Computed values

## N3Ti2V (space group #13)
r2SCAN results
shear modulus: 188 GPa
Young's modulus: 460 GPa